1. GaCuCl4 (P-42c, no. 112): r²SCAN m_e* 0.53 mₑ
2. GaS2H (Pna21, no. 33): r²SCAN m_e* 0.63 mₑ
3. KAm(NH2)4 (C2/c): r²SCAN m_e* 6.70 mₑ
4. Mo3CsO9 (C2/m, no. 12): r²SCAN+U m_e* 1.40 mₑ